Relaxed structures from a DFT study of Zn on Ga's site at the Ga core of the perfect 60° dislocation in GaAs (F-43m)

They can include metastable forms and reference structures, such as a clean host or a free molecule. Learned potentials proposed many of the starting structures, and made any amorphous part.

The defect in the dipole's cell (As288Ga287Zn), relaxed in r2SCAN:
576
Lattice="18.9511 -19.7375 -0.8986 22.6495 19.7375 0.508 0 0 16.0337" pbc="T T T"
As 24.868 -0.4 -0.224
As 23.021 -3.705 0.01
Ga 18.339 -2.877 -0.005
Ga 25.319 -2.825 0.011
Ga 23.183 -6.165 0.14
As 16.099 -3.751 0.083
As 20.643 -16.859 0.211
Ga 23.023 -16.023 0.207
As 23.19 -13.556 0.236
As 25.609 -10.271 0.23
Ga 20.929 -9.451 0.222
As 20.875 -6.99 0.162
As 27.961 -6.915 0.206
Ga 16.269 -6.192 0.222
As 30.331 -3.431 0.194
Ga 16.117 -16.038 0.268
As 16.274 -13.583 0.328
Ga 25.555 -12.761 0.251
Ga 18.578 -12.741 0.266
As 18.624 -10.284 0.267
Ga 27.956 -9.432 0.27
Ga 30.302 -5.98 0.272
Ga 14.069 -9.481 0.386
As 14.012 -7.058 0.39
Ga 11.645 -3.016 0.413
As 11.138 -0.642 0.382
As 11.784 -10.291 0.514
Ga 32.86 -2.741 0.493
Ga 9.475 -6.368 0.622
As 7.162 -7.048 0.727
As 9.471 -3.985 0.747
As 40.425 -0.435 0.664
As 33.492 -0.318 0.735
Ga 35.899 0.44 0.692
As 36.456 2.865 0.839
Ga 5.169 -2.854 0.878
Ga 1.194 0.443 1.048
Ga 32.122 3.961 1.01
Ga 34.44 7.04 0.963
As 5.707 -0.438 1.074
Ga 8.132 0.334 1.068
As 8.822 2.746 1.139
As 32.128 6.352 1.064
As 29.891 3.094 1.15
Ga 27.559 7.076 1.242
Ga 29.813 10.281 1.166
Ga 11.358 3.454 1.267
As 11.316 6.004 1.251
Ga 13.653 6.924 1.328
As 13.659 9.444 1.276
As 27.521 9.498 1.261
Ga 16.003 10.271 1.349
Ga 25.331 13.59 1.341
Ga 25.463 3.739 1.377
As 18.407 6.15 1.409
As 25.31 6.189 1.356
Ga 20.715 6.978 1.404
As 20.67 9.442 1.377
Ga 22.974 10.281 1.352
As 23.027 12.739 1.381
As 16.064 12.759 1.355
Ga 18.423 13.556 1.397
As 25.503 16.043 1.421
As 14.446 -0.54 1.547
As 16.255 2.835 1.464
As 23.22 2.856 1.505
Ga 18.561 3.683 1.493
As 18.621 16.021 1.458
Ga 20.993 16.864 1.466
Ga 16.679 0.387 1.669
Ga 23.634 0.404 1.704
As 21.365 -0.436 1.755
As 28.289 -0.382 1.77
As 19.521 -3.713 2.022
Ga 21.801 -2.877 1.98
As 26.614 -3.648 2.054
Ga 14.933 -2.925 2.069
Ga 28.964 -2.742 2.146
Ga 30.256 0.885 2.095
Ga 19.533 -16.022 2.222
Ga 22.04 -12.731 2.241
As 22.095 -10.266 2.229
Ga 24.426 -9.447 2.224
As 17.422 -7.011 2.227
As 24.392 -6.973 2.159
Ga 19.702 -6.168 2.157
Ga 26.719 -6.121 2.183
As 17.197 -16.883 2.26
As 19.709 -13.563 2.263
Ga 15.18 -12.729 2.346
As 29.12 -10.316 2.293
Ga 17.485 -9.458 2.276
As 31.477 -6.887 2.307
As 15.2 -10.294 2.376
Ga 12.871 -6.264 2.411
As 12.748 -3.851 2.397
Ga 10.638 -9.522 2.54
Ga 33.853 -6.121 2.454
As 34.013 -3.636 2.503
As 10.614 -7.123 2.599
Ga 36.446 -2.864 2.568
As 36.966 -0.431 2.684
Ga 39.346 0.42 2.676
Ga 6.074 -6.206 2.755
Ga 8.46 -3.092 2.793
Ga 32.563 0.73 2.787
As 6.159 -3.775 2.857
Ga 35.458 3.789 2.862
As 35.54 6.212 2.946
As 2.269 -0.413 3.047
As 33.17 3.086 2.982
As 9.046 -0.725 3.095
Ga 4.647 0.439 3.076
As 5.203 2.866 3.107
Ga 7.652 3.624 3.137
Ga 30.992 7.112 3.09
As 30.963 9.515 3.148
Ga 28.756 3.898 3.163
As 7.76 6.115 3.162
As 28.714 6.308 3.23
Ga 10.14 6.894 3.234
As 12.669 2.707 3.31
As 24.112 9.457 3.35
Ga 12.489 10.322 3.258
Ga 26.393 10.307 3.281
As 26.425 12.743 3.33
Ga 13.149 0.239 3.43
As 26.595 2.899 3.408
Ga 14.991 3.636 3.425
As 14.88 6.122 3.356
As 21.884 6.156 3.414
Ga 17.209 6.964 3.399
Ga 24.163 7.006 3.361
As 17.181 9.442 3.362
Ga 19.51 10.262 3.381
As 19.572 12.729 3.398
Ga 21.9 13.565 3.395
Ga 24.431 16.891 3.44
As 19.77 2.857 3.523
Ga 22.051 3.697 3.488
As 22.097 16.024 3.461
As 17.899 -0.443 3.722
Ga 20.163 0.41 3.714
Ga 27.069 0.477 3.704
As 24.832 -0.432 3.773
As 23.02 -3.704 4.017
Ga 18.339 -2.878 4.003
Ga 25.332 -2.866 4.012
Ga 23.185 -6.166 4.146
As 16.099 -3.751 4.092
As 20.643 -16.858 4.219
Ga 23.023 -16.023 4.215
As 23.19 -13.556 4.245
As 25.609 -10.272 4.238
Ga 20.93 -9.449 4.23
As 20.877 -6.989 4.17
As 27.961 -6.917 4.212
Ga 16.269 -6.192 4.231
As 30.347 -3.447 4.207
Ga 16.118 -16.037 4.277
As 16.275 -13.582 4.337
Ga 25.555 -12.762 4.26
Ga 18.579 -12.74 4.275
As 18.625 -10.283 4.276
Ga 27.956 -9.434 4.278
Ga 30.306 -5.994 4.285
Ga 14.069 -9.481 4.395
As 14.012 -7.058 4.398
Ga 11.645 -3.017 4.422
As 11.138 -0.642 4.391
As 11.784 -10.29 4.522
Ga 32.876 -2.744 4.505
Ga 9.474 -6.369 4.63
As 7.161 -7.05 4.735
As 40.424 -0.435 4.672
As 33.504 -0.32 4.745
Ga 35.909 0.44 4.702
As 9.47 -3.986 4.755
As 36.457 2.866 4.847
Ga 5.17 -2.854 4.886
Ga 32.135 3.966 5.017
Ga 34.441 7.041 4.971
As 5.707 -0.438 5.082
Ga 8.132 0.334 5.077
Ga 1.194 0.443 5.056
As 8.821 2.746 5.147
As 32.128 6.356 5.072
As 29.898 3.11 5.156
Ga 29.813 10.279 5.174
Ga 11.358 3.454 5.275
As 11.316 6.004 5.259
Ga 13.653 6.923 5.335
Ga 27.561 7.072 5.25
As 13.659 9.444 5.284
As 27.521 9.494 5.269
Ga 25.457 3.73 5.41
As 18.407 6.15 5.418
As 25.314 6.18 5.36
Ga 20.715 6.978 5.413
As 20.67 9.442 5.386
Ga 16.003 10.27 5.357
Ga 22.974 10.28 5.361
As 23.028 12.739 5.39
As 16.065 12.759 5.362
Ga 18.424 13.556 5.405
Ga 25.331 13.59 5.35
As 25.503 16.043 5.43
As 16.255 2.835 5.473
As 23.215 2.856 5.513
Ga 18.561 3.684 5.502
As 18.621 16.021 5.466
Ga 20.993 16.865 5.474
As 14.446 -0.54 5.556
Ga 16.678 0.387 5.678
Ga 23.633 0.415 5.735
As 21.369 -0.439 5.759
As 28.273 -0.362 5.787
As 19.522 -3.713 6.03
Ga 21.802 -2.88 5.991
As 26.609 -3.655 6.069
Ga 14.932 -2.925 6.078
Ga 28.957 -2.769 6.132
Ga 30.266 0.901 6.073
Ga 19.534 -16.022 6.231
Ga 22.04 -12.731 6.249
As 22.095 -10.266 6.237
Ga 24.426 -9.449 6.232
As 17.422 -7.011 6.235
As 24.392 -6.974 6.168
Ga 19.702 -6.168 6.165
Ga 26.722 -6.133 6.193
As 17.198 -16.883 6.269
As 19.71 -13.563 6.272
As 29.12 -10.317 6.302
Ga 17.485 -9.458 6.284
As 31.48 -6.893 6.318
Ga 15.179 -12.73 6.355
As 15.2 -10.295 6.384
Ga 12.871 -6.264 6.42
As 12.749 -3.852 6.406
Ga 10.638 -9.522 6.549
Ga 33.856 -6.124 6.463
As 34.018 -3.639 6.515
As 10.613 -7.123 6.608
Ga 36.451 -2.864 6.578
As 36.97 -0.432 6.696
Ga 39.349 0.42 6.686
Ga 6.073 -6.207 6.763
Ga 8.46 -3.092 6.801
Ga 32.568 0.726 6.791
As 6.158 -3.776 6.865
Ga 35.458 3.787 6.871
As 33.168 3.083 6.992
As 35.538 6.21 6.954
As 9.046 -0.725 7.103
As 2.269 -0.412 7.055
Ga 4.647 0.439 7.084
As 5.203 2.866 7.116
Ga 7.652 3.623 7.146
Ga 30.994 7.113 7.1
Ga 28.761 3.899 7.181
As 7.76 6.114 7.17
As 28.715 6.309 7.24
Ga 10.14 6.893 7.242
As 30.964 9.515 7.157
As 12.669 2.707 7.318
Ga 12.491 10.317 7.268
Ga 26.393 10.304 7.288
As 26.425 12.741 7.338
Ga 13.148 0.238 7.439
As 26.598 2.908 7.432
Ga 14.991 3.636 7.433
As 14.88 6.121 7.364
As 21.884 6.155 7.422
Ga 17.208 6.964 7.407
Ga 24.166 6.999 7.37
As 17.181 9.442 7.37
As 24.113 9.452 7.356
Ga 19.51 10.261 7.389
As 19.573 12.728 7.406
Ga 21.9 13.566 7.402
Ga 24.431 16.891 7.449
As 19.771 2.856 7.532
Ga 22.05 3.697 7.505
As 22.097 16.025 7.468
As 17.902 -0.443 7.729
Ga 20.168 0.409 7.724
Ga 27.052 0.491 7.736
As 24.826 -0.433 7.791
As 23.02 -3.705 8.028
Ga 18.339 -2.878 8.012
Ga 25.33 -2.869 8.031
As 16.1 -3.751 8.1
As 20.643 -16.858 8.228
Ga 23.023 -16.023 8.224
As 25.609 -10.272 8.247
Ga 20.93 -9.45 8.239
As 20.877 -6.989 8.178
As 27.961 -6.92 8.223
Ga 16.269 -6.192 8.239
Ga 23.186 -6.168 8.157
As 30.341 -3.44 8.209
Ga 16.118 -16.037 8.285
As 16.275 -13.582 8.345
As 23.19 -13.556 8.253
Ga 25.555 -12.762 8.268
Ga 18.579 -12.74 8.283
As 18.625 -10.283 8.284
Ga 27.956 -9.437 8.287
Ga 30.305 -5.994 8.29
Ga 14.069 -9.481 8.403
As 14.012 -7.058 8.406
Ga 11.644 -3.016 8.43
As 11.137 -0.643 8.399
As 11.785 -10.29 8.53
Ga 32.877 -2.742 8.512
Ga 9.474 -6.369 8.639
As 7.161 -7.05 8.744
As 40.426 -0.435 8.681
Ga 35.908 0.441 8.711
As 9.47 -3.986 8.764
As 33.499 -0.319 8.755
Ga 5.169 -2.854 8.894
As 36.457 2.866 8.857
Ga 32.135 3.965 9.029
Ga 34.442 7.041 8.98
As 5.707 -0.438 9.09
Ga 8.132 0.334 9.085
Ga 1.196 0.443 9.065
As 32.129 6.355 9.082
As 8.821 2.745 9.155
As 29.899 3.111 9.172
Ga 29.813 10.279 9.183
Ga 11.358 3.453 9.283
As 11.316 6.003 9.268
Ga 13.654 6.921 9.344
Ga 27.562 7.071 9.263
As 13.66 9.44 9.292
As 27.521 9.494 9.277
Ga 25.457 3.732 9.441
As 18.407 6.15 9.425
As 25.314 6.181 9.373
Ga 20.715 6.977 9.422
As 20.67 9.441 9.393
Ga 16.004 10.269 9.366
Ga 22.973 10.281 9.366
As 23.027 12.739 9.396
As 16.066 12.757 9.371
Ga 18.425 13.555 9.414
Ga 25.331 13.59 9.358
As 25.503 16.043 9.438
As 16.255 2.835 9.48
As 23.216 2.856 9.527
Ga 18.561 3.683 9.512
As 18.624 16.02 9.475
Ga 20.995 16.864 9.483
As 14.446 -0.54 9.563
Ga 16.679 0.387 9.686
As 21.369 -0.439 9.77
As 28.273 -0.362 9.787
Ga 23.633 0.415 9.762
As 19.522 -3.713 10.039
Ga 21.802 -2.88 10.004
As 26.608 -3.655 10.083
Ga 14.933 -2.925 10.086
Ga 28.956 -2.771 10.141
Ga 30.265 0.899 10.086
Ga 19.533 -16.022 10.239
As 22.095 -10.266 10.246
Ga 24.426 -9.449 10.241
As 17.422 -7.011 10.244
As 24.392 -6.974 10.178
Ga 19.702 -6.168 10.175
Ga 26.721 -6.133 10.204
As 17.197 -16.883 10.277
As 19.709 -13.563 10.281
Ga 22.04 -12.731 10.258
As 29.12 -10.318 10.311
Ga 17.485 -9.458 10.293
As 31.48 -6.895 10.324
Ga 15.18 -12.73 10.364
As 15.2 -10.295 10.393
Ga 12.871 -6.264 10.428
As 12.749 -3.851 10.414
Ga 33.856 -6.125 10.47
As 34.018 -3.64 10.522
Ga 10.638 -9.522 10.557
As 10.614 -7.123 10.616
Ga 36.451 -2.865 10.585
As 36.97 -0.432 10.703
Ga 39.349 0.42 10.693
Ga 6.074 -6.206 10.772
Ga 8.461 -3.092 10.809
Ga 32.567 0.726 10.806
As 6.159 -3.775 10.874
Ga 35.457 3.787 10.881
As 33.167 3.084 11.004
As 35.539 6.21 10.963
As 9.046 -0.725 11.112
As 2.269 -0.413 11.064
Ga 4.647 0.439 11.093
As 5.203 2.866 11.124
Ga 30.993 7.112 11.11
Ga 7.652 3.623 11.154
Ga 28.76 3.897 11.201
As 7.76 6.114 11.179
As 30.964 9.515 11.165
As 12.669 2.707 11.326
As 28.715 6.308 11.25
Ga 10.14 6.892 11.251
Ga 12.491 10.316 11.275
Ga 26.393 10.306 11.297
As 26.425 12.743 11.346
Ga 13.149 0.239 11.447
Ga 14.991 3.636 11.442
As 14.88 6.121 11.373
As 21.884 6.155 11.43
Ga 17.209 6.964 11.416
Ga 24.162 7.009 11.377
As 17.181 9.441 11.379
As 24.111 9.459 11.363
Ga 19.51 10.261 11.397
As 19.573 12.728 11.415
Ga 21.9 13.564 11.411
As 19.77 2.856 11.54
As 26.598 2.904 11.455
Ga 22.051 3.695 11.521
As 22.098 16.024 11.478
Ga 24.432 16.891 11.457
As 17.9 -0.443 11.736
Ga 20.165 0.409 11.735
As 24.831 -0.428 11.809
Ga 27.068 0.48 11.763
As 23.02 -3.703 12.039
Ga 18.339 -2.877 12.021
Ga 25.331 -2.863 12.047
As 16.099 -3.751 12.108
As 20.643 -16.859 12.236
Ga 23.023 -16.023 12.232
Ga 20.93 -9.449 12.248
As 20.877 -6.988 12.187
As 27.96 -6.919 12.234
Ga 16.27 -6.192 12.247
Ga 23.185 -6.166 12.167
As 30.345 -3.452 12.212
Ga 16.117 -16.038 12.294
As 23.19 -13.556 12.262
Ga 25.555 -12.762 12.277
Ga 18.578 -12.74 12.292
As 18.625 -10.283 12.293
As 25.608 -10.272 12.256
Ga 27.955 -9.435 12.296
Ga 30.306 -5.996 12.295
As 16.275 -13.582 12.354
Ga 14.069 -9.48 12.412
As 14.012 -7.057 12.415
Ga 11.645 -3.016 12.438
As 11.138 -0.642 12.407
As 11.785 -10.289 12.539
Ga 32.875 -2.744 12.518
Ga 9.475 -6.368 12.647
As 40.425 -0.435 12.69
Ga 35.906 0.439 12.718
As 7.162 -7.048 12.752
As 9.471 -3.985 12.772
As 33.502 -0.321 12.765
Ga 5.17 -2.854 12.903
As 36.456 2.865 12.866
Ga 32.129 3.966 13.041
Ga 34.442 7.042 12.988
As 5.707 -0.438 13.099
Ga 8.132 0.334 13.093
Ga 1.194 0.442 13.073
As 32.129 6.356 13.091
As 8.822 2.746 13.164
As 29.895 3.115 13.192
Ga 29.814 10.281 13.192
Ga 11.358 3.453 13.292
As 11.316 6.003 13.276
Ga 27.561 7.074 13.273
As 13.659 9.443 13.302
As 27.522 9.497 13.285
As 18.408 6.15 13.434
As 25.309 6.195 13.374
Ga 13.653 6.923 13.353
Ga 20.716 6.978 13.43
As 20.67 9.442 13.402
Ga 16.003 10.27 13.375
Ga 22.974 10.281 13.376
As 23.028 12.739 13.406
As 16.065 12.758 13.38
Ga 18.424 13.556 13.422
Ga 25.331 13.59 13.366
As 25.503 16.043 13.447
As 16.255 2.835 13.489
As 23.221 2.851 13.534
Ga 18.561 3.683 13.52
Ga 25.46 3.751 13.464
As 18.621 16.021 13.484
Ga 20.994 16.864 13.491
As 14.446 -0.539 13.572
Ga 16.679 0.387 13.694
As 21.369 -0.434 13.774
As 28.288 -0.37 13.79
Ga 23.642 0.404 13.796
As 19.521 -3.712 14.047
Ga 21.801 -2.875 14.014
As 26.609 -3.648 14.095
Ga 14.933 -2.925 14.094
Ga 28.957 -2.749 14.129
Ga 30.258 0.879 14.055
Ga 19.533 -16.022 14.248
Ga 24.426 -9.447 14.25
As 24.392 -6.973 14.187
Ga 19.702 -6.168 14.183
Ga 26.718 -6.123 14.212
As 17.197 -16.884 14.285
As 19.709 -13.563 14.289
Ga 22.04 -12.731 14.266
As 22.095 -10.266 14.254
As 29.12 -10.316 14.32
Ga 17.484 -9.458 14.301
As 17.422 -7.011 14.252
As 31.477 -6.889 14.335
Ga 15.179 -12.73 14.372
As 15.2 -10.295 14.401
Ga 12.872 -6.263 14.436
As 12.749 -3.85 14.422
Ga 33.853 -6.122 14.479
As 34.013 -3.637 14.533
Ga 10.64 -9.52 14.566
As 10.615 -7.121 14.624
Ga 36.446 -2.864 14.594
As 36.967 -0.432 14.712
Ga 39.346 0.419 14.703
Ga 6.074 -6.206 14.78
Ga 8.46 -3.092 14.818
Ga 32.547 0.726 14.808
As 6.159 -3.775 14.882
Ga 35.454 3.786 14.889
As 33.166 3.08 15.011
As 35.538 6.21 14.971
As 9.046 -0.725 15.12
As 2.269 -0.413 15.072
Ga 4.647 0.439 15.101
As 5.203 2.866 15.133
Ga 30.995 7.118 15.118
Ga 7.652 3.623 15.163
Ga 28.729 3.904 15.206
As 7.76 6.115 15.187
As 30.966 9.52 15.174
As 12.669 2.707 15.335
As 28.72 6.316 15.26
Ga 10.14 6.893 15.259
Ga 12.49 10.321 15.285
Ga 26.393 10.306 15.305
As 26.588 2.887 15.434
As 14.88 6.122 15.381
As 21.885 6.156 15.439
Ga 17.209 6.964 15.424
Ga 24.164 7.006 15.387
As 17.181 9.442 15.388
As 24.112 9.458 15.374
Ga 19.51 10.262 15.406
As 19.572 12.729 15.424
As 26.425 12.743 15.354
Ga 21.9 13.565 15.419
Ga 13.149 0.239 15.455
As 19.771 2.856 15.549
Ga 14.991 3.636 15.45
Ga 22.052 3.695 15.52
As 22.097 16.024 15.486
Ga 24.431 16.891 15.466
As 17.9 -0.443 15.746
Ga 20.167 0.407 15.74
Zn 27.102 0.495 15.749
